| crystal | system | method | remark | NQCC C_Q for ¹⁷O [MHz] | η (EFG) |
|---|---|---|---|---|---|
| reduced-density amorphous InGaZnO4 (ρ = 5.53 g cm⁻³) | O atom (bonded to 1 In, 2 Ga and 1 Zn at 1.89 to 2.27 Å), defect-free quenched configuration #5 | r2SCAN | such values missed their lab check; a learned potential made the glass | 2.98 | 0.57 |